DFT results

formula & symmetry & method & result \\
\hline
C$_{2}$V$_{5}$(11$\bar{1}$) surface & P$\bar{1}$ & r²SCAN & electron work function 3.84 eV \\
Nb$_{2}$O$_{13}$Te$_{4}$ & Pc & r²SCAN & volumetric mass density 5.28 g/cm3; energy relative to competing phases 14 meV per atom; cohesion energy 4.83 eV per atom \\